## VNiAsO₆ [P-31c, trigonal]
r2SCAN+U results
principal component of the electric field gradient at the oxygen site: 7.33 ×10²¹ V/m²
asymmetry parameter of the electric field gradient at O: 0.90
abs(CQ) for O: 4.54 MHz
highest ν_NQR(O): 1.22 MHz

## TlPdGd [P-62m, hexagonal]
DFT (r2SCAN) results
saturation magnetisation μ_0M_s: 1.28 T
degree of spin polarisation at the Fermi energy: -12 %